Calculations on a Bi substitutional on Po in cubic O2Po [Fm-3m, cubic] (substitution level 1/16) with vdW-DF (remark: doubtful: the moment doesn't fit the electron count, so bands are partly filled on this k-mesh) yield a calculated largest eigenvalue gap in the neighborhood of the Fermi level of 1.377 eV and a calculated ε(lowest unoccupied) − ε(highest occupied) of 0.000 eV.

Calculations on the (010) surface plane of monoclinic Ca2Cl3O2 [C2/m, monoclinic] (film 6.0 angstroms in thickness) with HSE06 yield a work function φ of 6.16 eV.

Calculations on Ni17PtSi6 [C2] with r²SCAN+SOC yield an average DOS within approximately ±0.4 eV of the Fermi level of 0.752 states/eV per atom.

With HSE06+D3(BJ), we obtain for an Au substitutional on Cu in triclinic CuC4NH3I [P-1, triclinic] (substitution level 1/4) (remark: doubtful: it includes the strain energy of another functional's geometry) a ΔE_sub of 0.98 eV.

Calculations on Ir substituting for Ti in Ti2Ag [I4/mmm] (1 in 18) with r2SCAN (remark: doubtful: this method may have relaxed the cell to another structure than the given one) yield an average DOS within approximately ±0.4 eV of the Fermi level of 0.801 states/eV per atom.

Calculations on orthorhombic As4O4Se3 [Amm2, orthorhombic] with r²SCAN+rVV10 yield an average DOS within approximately ±0.4 eV of the Fermi level of 0.076 states/eV per atom.

With HSE12s, we obtain for a La substitutional on Sc in a sheet of InS3Sc (substitution level 1/4) (remark: doubtful) a valence band maximum below the vacuum level of 7.14 eV.

Calculations on a neutral P-on-Pd antisite in trigonal P2Pd2Zr [P-3m1, trigonal] (30-atom supercell) with r2SCAN yield an average DOS within approximately ±0.4 eV of the Fermi level of 0.462 states/eV per atom.